According to HSEsol, CsCl-type RhIn in Pm-3m, cubic has an electronic DOS in a window of about ±0.4 eV centered on the Fermi energy of 0.405 states/eV per atom.
At the DFT (LDA) level, a neutral Si vacancy (site 4 of 7) in GeSi7 in C2/m (48-atom cell, Ge-rich) (remark: doubtful: it includes the strain energy of another functional's geometry) shows a defect formation enthalpy ΔH_f of 3.5 eV.
At the BEEF-vdW level, Ru substituting for Fe in ScMnFe4 in F-43m (1 in 16) shows an electronic DOS in a window of about ±0.4 eV centered on the Fermi energy of 1.050 states/eV per atom, a DOS spin polarization near E_F of -5.86 %, a M_tot per cell of 41.46 μ_B and a largest local magnetic moment (spin contribution) of 3.526 μ_B.
According to BEEF-vdW, the (11-20) surface of Nb4AlC2P in P-6m2 (4.8 Å film) has a WF of 4.1 eV.